{"formula": "2H-molybdenum disulphide", "case": "neutral Mo monovacancy (V_Mo), in-plane strain: +2.4% biaxial, plane: (0001), cell size: 24 atoms, μ_Mo at the Mo-rich limit", "xc": "PET-OMat-S (machine-learned potential)", "remark": "doubtful: it includes the strain energy of another functional's geometry", "energy of formation [eV]": 6.34}
{"formula": "trigonal ordered W0.5Mo0.5S0.5Te1.5", "sg": "P3m1", "case": "neutral Mo monovacancy (V_Mo), 24-atom supercell, elemental reference states", "xc": "r²SCAN+rVV10", "remark": "doubtful: it includes the strain energy of another functional's geometry", "energy of formation [eV]": 3.15}
{"formula": "tetragonal Ag2BaAs2", "sg": "I4/mmm", "case": "neutral As monovacancy (V_As), 25-atom supercell, elemental reference states", "xc": "PET-OMAD-S (machine-learned potential)", "energy of formation [eV]": 0.94}
{"formula": "tetragonal Al2Ru", "sg": "I4/mmm", "case": "neutral Ru-on-Al antisite defect (Ru_Al), in-plane strain: -0.5% biaxial, plane: (001), cell size: 27 atoms, μ_Ru at the Ru-rich limit", "xc": "MACE-MPA-0 (machine-learned potential)", "energy of formation [eV]": 0.39}
{"formula": "HfTiO4", "sg": "Pc", "case": "neutral H interstitial, 24-atom cell, from the pure elements", "xc": "TPSS", "remark": "doubtful: it includes the strain energy of another functional's geometry", "energy of formation [eV]": 1.17}
{"formula": "rhombohedral NbNa2SbO6", "sg": "R3", "case": "neutral Sb-on-Nb antisite defect (Sb_Nb), 40-atom supercell, elemental reference states", "xc": "DFT (PBE)", "energy of formation [eV]": 4.11}
{"formula": "ZrTiSi2", "sg": "Pmn21", "case": "neutral Si vacancy (next to 2 Si, 3 Ti and 4 Zr), 32-atom cell, from the pure elements", "xc": "PET-OMAD-S (machine-learned potential)", "energy of formation [eV]": 2.54}
{"formula": "BaTaAu4Al4", "sg": "P4mm", "case": "neutral Au vacancy (site 1 of 3), 30-atom cell, from the pure elements", "xc": "vdW-DF-C09", "remark": "doubtful: it includes the strain energy of another functional's geometry", "energy of formation [eV]": -0.50}
{"formula": "Ge2STe", "sg": "Pm", "case": "neutral Ge-on-S antisite, 32-atom cell, from the pure elements", "xc": "PET-OMat-S (machine-learned potential)", "energy of formation [eV]": 1.25}
{"formula": "Cs2SnI6", "sg": "Fm-3m", "case": "neutral Sn vacancy, 36-atom cell, from the pure elements", "xc": "DFT (PBE)", "energy of formation [eV]": 4.95}
{"formula": "triclinic SnSi2Ge3", "sg": "P1", "case": "neutral Sn self-interstitial (Sn_i), 24-atom supercell, elemental reference states", "xc": "RPBE", "remark": "doubtful: it includes the strain energy of another functional's geometry", "energy of formation [eV]": 2.94}
{"formula": "trigonal ordered WSSe0.5Te0.5", "sg": "P3m1", "case": "neutral Te monovacancy (V_Te), 24-atom supercell, elemental reference states", "xc": "optB88-vdW", "remark": "doubtful: it includes the strain energy of another functional's geometry", "energy of formation [eV]": 1.01}
{"formula": "ScAl3N4", "sg": "Pmm2", "case": "neutral Sc vacancy, 32-atom cell, from the pure elements", "xc": "DFT (PBE)", "energy of formation [eV]": 8.48}
{"formula": "monoclinic Ta3Ge5Si", "sg": "C2", "case": "neutral Ge monovacancy (V_Ge) (next to 5 Ge and 5 Ta), 27-atom supercell, elemental reference states", "xc": "PET-OMat-S (machine-learned potential)", "energy of formation [eV]": 0.97}
{"formula": "PtNiTe2", "sg": "P-3m1", "case": "neutral Te-on-Pt antisite, 36-atom cell, from the pure elements", "xc": "MACE-MPA-0 (machine-learned potential)", "energy of formation [eV]": 2.25}
{"formula": "NaLiTaNbO6", "sg": "C2", "case": "neutral O vacancy (site 2 of 3), 30-atom cell, from the pure elements", "xc": "DFT (PBEsol)", "remark": "doubtful: it includes the strain energy of another functional's geometry", "energy of formation [eV]": 6.05}